Crystal & Symmetry & Theory & Result \\
\hline
BaAg2 & P6/mmm & DFT-r2SCAN & shear modulus 16.4 GPa; Young's modulus 42.8 GPa; Poisson ratio 0.31; density 6.57 g/cm³; hydrostatic bulk modulus 34.4 GPa; universal anisotropy index 0.33 \\
Ca1 Se5 Y4 & R-3m & DFT-r2SCAN & theoretical band gap 0.00 eV \\